| Formula | System | Theory | Remark | Result |
|---|---|---|---|---|
| N<sub>2</sub>O on Ge(100)-(2×1) with each dimer atom capped by a single Cl | coverage 0.78 per nm², intact | rev-vdW-DF2//r2SCAN+rVV10 | not checked against measurements | binding energy to the surface (negative if bound) -0.16 eV |
| Hf(NMe2)4 adsorbed on hydroxylated monoclinic HfO2(-111), with 2.3 terminal OH, 2.3 bridging OH and 2.3 H2O per nm² | coverage 0.76 per nm², intact | rev-vdW-DF2//r2SCAN+rVV10 | not checked against measurements; at best metastable, as a reacted form is lower in r2SCAN+rVV10; a bond of the surface opens | binding energy to the surface (negative if bound) -1.21 eV |
| Ru(Me-amd)2(CO)2 adsorbed on Ru(0001) precovered with 5.0 H per nm² | 1.59 nm² cell, Me-amd: N,N'-dimethylacetamidinate | RPBE//rev-vdW-DF2 | the same calculation in rev-vdW-DF2 missed its lab check on clean surfaces; the search may have missed a lower arrangement of the layer | ΔE<sub>ads</sub> (negative for stable adsorption) -0.09 eV; adsorption energy difference from the bare surface (positive if weaker) 0.08 eV |
| atomic I adsorbed on Si-terminated MnP-type RhSi(011) (axes b < a < c) | - | RPBE//rev-vdW-DF2 | the same calculation in rev-vdW-DF2 missed its lab check | ΔE<sub>ads</sub> (negative for stable adsorption) -1.91 eV; reaction energy of formation from gaseous HI and gaseous H<sub>2</sub> -0.88 eV |